Simulation summary

[TM] Ba₃SrAu₂O (Immm, #71) (remark: doubtful: it includes the strain energy of another functional's geometry): Ba₄Au₂O–Sr₄Au₂O mixing energy (I4/mmm endmembers as reference) = -15.21 meV/atom
[MACE-MPA-0 (machine-learned potential)] BaSr₃Au₂O (Immm, #71) (remark: doubtful: the cell and its end members may not have kept one structure): Ba₄Au₂O–Sr₄Au₂O mixing energy (I4/mmm endmembers as reference) = 42.37 meV/atom